DFT results

TiC [Fm-3m, #225], randomly distributed O_C substitutional defects, concentration 24% on the carbon sublattice, 12.0 per 100 sites overall by r²SCAN on PBEsol geometries → rough share of the projected density of states at the Fermi level (on Ti) 88 %, rough share of the projected density of states at the Fermi level (on C) 8 %, rough share of the projected density of states at the Fermi level (on O) 4 %
clean RuAl(110) slab, surface Al atom (bonded to 6 Ru and 2 Al, and to F of the adsorbate; level with the adsorbate-free surface's top heavy atom; one of 2 alike) beside reacted MoF6 (split into F5Mo (on Al and Ru) and F (on Al and Ru)), adsorbate coverage of 1.00 per nm² by r²SCAN ΔSCF on r²SCAN+rVV10 geometries (remark: its lab check passed, but had no case like this; its calibration, in a metal, may not carry over; other products may be lower) → core-level Al 2p3/2 binding energy (from the Fermi level, calibrated to one measured line) 72.38 eV
Al(110) slab, initially bare, with H surface coverage of 2.2 atoms per square nanometre, 0.90 nm^2 surface supercell by r²SCAN+rVV10 → number of broken back bonds in the cell 0.0
Si2N2O [Cmc21, #36], P_Si center, charge 0, spin 1/2, about C1 symmetry, nucleus: P with 1 O at 1.69 Å and 3 N at 1.70 to 1.81 Å, part of the defect and with the most spin by r²SCAN on HSE06 geometries (remark: this charge is never the stable one) → net spin on the atom (in its Voronoi cell) 0.464 electrons
pair of neutral Cs atoms in vacuum, lowest-energy state found, with respect to the isolated atoms by scalar-relativistic Hartree-Fock (remark: not checked against measurements) → interaction energy (3.75 Å apart) 0.527 eV, interaction energy (4 Å apart) 0.350 eV
rearranged form of bare β-Si3N4(0001), after replacing 2.7 N per nm² by 3 F each, removal of one surface atom as SiF4(g), 1.50 nm² cell by rev-vdW-DF2//r²SCAN+rVV10 (remark: not checked against measurements; a rebuilt layer, which a real surface needn't reach; an upper bound; this coverage is unstable against its neighbours, or a lower structure was missed) → removal energy (at the easiest site found, with any ligands taken from the surface) 5.13 eV
gaseous CF4, name: carbon tetrafluoride by ωB97M-V//ωB97X-D3(BJ) (remark: unsure, as CCSD(T) disagrees; may be wrong, to judge by measurements) → vertical ionization energy 15.80 eV
B–La pair (neutral atoms, isolated), lowest-energy state found, with respect to the isolated atoms by scalar-relativistic PBE0 (remark: not checked against measurements) → interaction energy (1 Å apart) 54.48 eV, interaction energy (1.1 Å apart) 33.73 eV, interaction energy (1.2 Å apart) 20.28 eV, interaction energy (1.3 Å apart) 11.80 eV, interaction energy (1.4 Å apart) 6.500 eV, interaction energy (1.5 Å apart) 3.063 eV
wurtzite GaN with Sc on 29.2% of the cation sites, stress-free, one quasi-random Ga34Sc14N48 cell by r²SCAN+rVV10 → density 5.243 g/cm³, effective polar phonon frequency (perpendicular to c) 542 cm-1, effective polar phonon frequency (along c) 478 cm-1
bare copper(111), reaction ethanedithiol → HS* + C2H4* + HS* (in which further bonds part too; ethanedithiol = 1,2-ethanedithiol), simulation cell cross-section 0.88 nm² by RPBE//r²SCAN+rVV10 (remark: r2SCAN+rVV10 missed its lab check on barriers) → activation barrier (from the adsorbed state) 0.63 eV, transition-state energy (relative to the separated reactants) 0.91 eV
MeNH2 adsorbed on Si(100)-(2×1), with one OH and one H on each dimer, and every OH on the same side of the row, coverage 0.85 per nm², intact by RPA@PBEsol//r²SCAN+rVV10 (remark: not checked against measurements) → adsorption energy (negative if bound) -0.64 eV
(110) facet of RhAl, Al/Rh-terminated, with adsorbed CH3, cell cross-section 1.01 nm^2 by RPBE//rev-vdW-DF2 (remark: not checked against measurements) → mean adsorption energy per adsorbate (negative if bound) (9.9 per nm²) -0.94 eV, mean adsorption energy per adsorbate (negative if bound) (10.9 per nm²) -0.74 eV
polar orthorhombic (Pca21) HfO2 with Ce on 12.5% of the cation sites, (111) film, -2% biaxial strain, one Hf28Ce4O64 SQS by GGA-PBEsol (remark: not checked against measurements) → lattice constant a 5.215 Å, lattice constant b 5.042 Å, lattice constant c 5.083 Å
adsorbed Al(C2H5)3Br on the Al-terminated γ-TiAl(110) surface by rev-vdW-DF2 → shortest bond from adsorbate Br to surface Al 2.53 Å, shortest bond from adsorbate C to surface Al 2.53 Å, Al-Br bond length within the adsorbate 2.57 Å, longest Al-C bond length within the adsorbate 2.03 Å, longest C-C bond length within the adsorbate 1.54 Å
ullmannite-type PdSbS, at the r2SCAN equilibrium geometry by r2SCAN meta-GGA → mean Fermi velocity 4.17 ×10⁵ m/s
a-Al2O3/a-InGaZnO4 stack, mean line of the regular O atoms inside the amorphous Al2O3 in a stack by PBEsol on HSE06 geometries (remark: one small model of the interface) → standard deviation over atoms of the initial-state O 1s shift 0.42 eV
HfZrO4 [Pc], C on O's site, polar orthorhombic phase, Hf and Zr in alternate (001) planes, charge +1, spin 1/2, on the O site with 2 Hf and 2 Zr at a mean 2.19 Å, about C1 symmetry by HSE06 hybrid DFT (remark: this charge is never the stable one) → net spin on all the C atoms 0.64 electrons, net spin on all the Hf atoms 0.10 electrons, net spin on all the O atoms 0.25 electrons, net spin on all the Zr atoms 0.00 electrons
(Si, Ce) co-doped monoclinic ZrO2 (P21/c) with 6.25% Si and 6.25% Ce on the cation sites, σ = 0, single SQS configuration, Zr28Si2Ce2O64 by r²SCAN+rVV10 (remark: not checked against measurements; the monoclinic phase is strongly distorted) → computed band gap (counting any defect levels) 2.4 eV
gas-phase dissociative ionization e⁻ + TiCp(NMe2)3 → Ti(NMe2)3 + Cp⁺ + 2 e⁻ by r²SCAN-D4//ωB97X-D3(BJ) (remark: not checked against measurements) → thermochemical threshold energy at 0 K 11.56 eV
gas-phase oxidative addition Ru(C2H5)Cp(CO) + SiH4 → RuH(C2H5)(SiH3)Cp(CO) by transition-state theory with Eckart tunneling on r²SCAN-D4//ωB97X-D3(BJ) (remark: the same calculation in ωB97M-V missed its lab check on rates; part of the path wasn't followed, so the barrier may be higher; may be far slower at low pressure) → log10 of the rate constant in cm³ molecule⁻¹ s⁻¹ (100 °C, high-pressure limit) -19.1, log10 of the rate constant in cm³ molecule⁻¹ s⁻¹ (200 °C, high-pressure limit) -17.6, log10 of the rate constant in cm³ molecule⁻¹ s⁻¹ (300 °C, high-pressure limit) -16.6, log10 of the rate constant in cm³ molecule⁻¹ s⁻¹ (400 °C, high-pressure limit) -15.9
amorphous In-Ga-Zn oxide (In:Ga:Zn = 2:1:3), O atom (bonded to 1 In, 1 Ga and 2 Zn; 2.98 Å from the defect) at interstitial H (charge +1; as a hydroxyl; nearest metals Zn at 2.4 Å, Zn at 2.4 Å, In at 2.7 Å, In at 2.8 Å and In at 2.8 Å) by r2SCAN meta-GGA (remark: such values missed their lab check; a learned potential made the glass; the sign means little, as η is near 1) → quadrupole coupling C_Q of ¹⁷O 2.13 MHz, field-gradient asymmetry η 0.99
random bcc Mo0.75Ta0.25 at a shear displacement of b/2 on the (110) plane (b = 1/2[1-11]), neglecting segregation by RPBE on r²SCAN geometries (remark: not checked against measurements) → generalized stacking fault energy 1462 mJ/m²
amorphous In-Ga-O with In:Ga = 2:1, O atom (bonded to 2 In and 1 Ga at 1.85 to 2.22 Å), pristine, quenched model 2 by r²SCAN with semicore states (remark: such values missed their lab check; a learned potential made the glass) → quadrupole coupling C_Q of ¹⁷O 5.79 MHz
La2CCl [R-3m, #166] by RPBE + Boltzmann transport with electron-phonon scattering (remark: the same calculation in r2SCAN missed its lab check) → phonon-limited resistivity at 295 K (along a) 38.2 μΩ cm, phonon-limited resistivity at 295 K (along c) 322 μΩ cm, phonon-limited resistivity at 295 K (from the conductivity's mean over directions) 54.0 μΩ cm, electron mean free path at 295 K, as ρλ over the phonon-limited resistivity 4.11 nm
splitting of the Si–Si bond of the SiGe model cluster SiH(GeH3)2-SiH3 with water as both reactant and solvent, direct reaction in pure water with 3 more waters included explicitly, no intermediate adduct by ωB97M-V/SMD//B3LYP-D4 (remark: this method missed its lab check; the change with temperature is unreliable) → Gibbs energy barrier at 80 °C (largest rise from the reactants or any minimum reached first) 156.7 kJ/mol, log10 of the Eyring rate per bond in s⁻¹ (80 °C, in pure water) -10.3, Gibbs energy barrier at 160 °C (largest rise from the reactants or any minimum reached first) 169.1 kJ/mol, log10 of the Eyring rate per bond in s⁻¹ (160 °C, in pure water) -7.4
Ga2O3 (amorphous), O atom (bonded to 3 Ga; 3.50 Å from the defect) at interstitial H (charge +1; as a hydroxyl; nearest metals Ga at 2.4 Å, Ga at 2.4 Å, Ga at 2.7 Å, Ga at 2.7 Å and Ga at 2.7 Å) by r2SCAN meta-GGA (remark: not checked against measurements; a learned potential made the glass; without the cell's charged background, about 0.2 eV higher per unit of positive charge; with the core hole its sign may differ) → initial-state O 1s binding-energy shift (relative to its element's mean in the defect-free film) 0.36 eV, initial-state O 1s binding-energy shift (relative to the same atom without the defect) -0.24 eV
amorphous Al2O3 with 7.2×10¹⁴ OH/cm², reaction [C6H13S]* + MoCl5 → Cl* + [C6H13S]MoCl4 at a full inhibitor layer of hexanethiol (bound by HexSH + OH* → C6H13S* + H2O; 4.5 per nm²), less one molecule per cell,, 10 Pa gas pressure, 1.11 nm² cell by transition-state theory on optB88-vdW//r²SCAN+rVV10 (remark: not checked against measurements; a higher saddle may lie on the way; from a constrained structure, not a true saddle; in the adsorbed product the ligand only bridges to the surface; one patch of a glass that a learned potential made; the products lie above the transition state; the slab has a lower form; the top may be a constrained point on the way into the layer; with estimated vibrations) → log10 of the reverse rate constant in s⁻¹ (400 °C) 6.8
surface reaction cyclo[CH(SiI)CHCHCHCH](ads) → cyclo[CH(Si)CHCHCHCH](ads) + I(ads) on IrSi(011) (Si termination, b < a < c setting) by optB88-vdW//rev-vdW-DF2 (remark: not checked against measurements) → reaction energy (each species adsorbed separately) 0.01 eV
SiH3(NiPr2) adsorbed on bare θ-TaN(0001), ending in Ta, coverage 1.12 per nm², intact by r²SCAN+rVV10 (remark: the surface is metastable, as it has a lower form; at best metastable, as a reacted form is lower in r2SCAN+rVV10) → deformation energy of the surface 0.13 eV, deformation energy of the adsorbate 2.47 eV, interaction energy of the deformed adsorbate and surface -6.31 eV, nonlocal dispersion term of the adsorption energy -0.91 eV
a-In–Ga–Zn–O with cation ratio In:Ga:Zn = 4:2:3, Ga atom (bonded to 5 O; 3.45 Å from the defect) at an O vacancy holding two H (charge +2; as one H on metal and a hydroxyl; the missing O was bonded to 3 In; nearest metals In at 2.0 Å, In at 2.2 Å, In at 2.2 Å, Ga at 3.0 Å and Zn at 3.1 Å) by LAK on r²SCAN geometries (remark: such values missed their lab check; a learned potential made the glass) → quadrupole coupling C_Q of ⁷¹Ga -8.8 MHz
(0001) face of bare ruthenium, ordered monolayer of the phosphonic acid C6H7O3P (R-PO(OH)2 → RPO3* + H2, R = phenyl), 3.97 molecules/nm², 2 per cell by rev-vdW-DF2 (remark: this kind of calculation missed its lab check; such changes were mostly too negative) → change in work function on coating -1.34 eV
single Ga atom on freestanding h-BN monolayer with a 21.8° tilt grain boundary of pentagon-heptagon (5-7) pairs containing B-B bonds, as adsorbed, bottom-side approach by r²SCAN+rVV10 → Bader charge of Ga 0.40 e, Hirshfeld moment of Ga 0.36 μB, net spin moment 1 μB, shortest Ga-B distance 2.47 Å